With PBEsol, we obtain for CaSi2 in I4/mmm a mass per unit volume of 2.409 g/cm3, a mean NN distance of 2.447 angstrom, a unit cell dimension a of 4.081 angstrom, a lattice constant c of 7.967 angstrom and a Si-site bond distance averaged over the first neighbor shell of 2.237 angstrom. When CaSi2 (R-3m) is measured, the density is 2.5 g/cm³ (298 K).